PtNi₃ [No. 166], +4.5% [11̄00]/[0001] shear strain; r2SCAN; density of states within about 0.2 eV of the Fermi energy: 0.929 states/eV per atom; Fermi-surface average of v_F: 3.685 10⁵ m/s; spin polarization ratio near the Fermi energy: -66.41 %; highest spin moment of any atom: 0.900 μB; energy difference ΔE with respect to the unstrained lattice: 7.465 meV per atom; stress in shear: 4.441 GPa
SrMg₂P₂ [No. 164]; LDA (remark: doubtful: it includes the strain energy of another functional's geometry); formation energy: -1.0 eV atom⁻¹
MgAgPtZn [No. 216]; N12-SX; calculated energy gap: 0.0 eV
ordered Sr₀.₅Ca₀.₅Al₀.₅Ga₀.₅ [No. 216]; OFR2; density of states within about 0.2 eV of the Fermi energy: 0.542 states/eV per atom; Fermi-surface average of v_F: 5.420 10⁵ m/s
BaPdZn₂Si [No. 107], +4.5% [110]/[001] shear strain; r2SCAN; average distance from each atom to its closest neighbor: 2.672 Å; shortest bond length from Zn to its first coordination sphere: 2.535 Å; largest Zn–ligand distance in the first coordination shell: 2.688 Å
ordered Al₀.₅Ga₀.₅PO₄ [No. 5]; r²SCAN+rVV10; cell volume per atom: 13 A^3/atom
Sr4Zr3PbO12 [Im-3m]; HSE06; CBM effective mass: 0.37 m_0
AuBS₂ [No. 122]; HSE06 (remark: doubtful: it includes the strain energy of another functional's geometry); formation energy: -0.1 eV atom⁻¹
HgPtCl₆ [No. 12]; HSE06+D3; a-axis length: 6.439 Å; b-axis length: 10.65 Å; length of lattice vector c: 6.359 Å; crystallographic density D_x: 4.929 g cm⁻³; average distance from each atom to its closest neighbor: 2.349 Å; angle between the a and c axes of the conventional cell: 109.9 deg
Si2TeS3 [Cm]; r²SCAN+D3(BJ); S–neighbour distance averaged over the 2 closest atoms: 2.140 Å; Te–neighbour distance averaged over the 2 closest atoms: 2.489 Å
Cu2ZnGeSeSTe2 [Cm], on the lattice of Cu2ZnSiSeSTe2; r²SCAN+D3(BJ)-ATM; calculated energy gap: 0.0 eV
InGa₂Al₃Sb₆ [No. 156], at a pressure of 2 GPa; LDA; cell volume per atom: 28 A^3/atom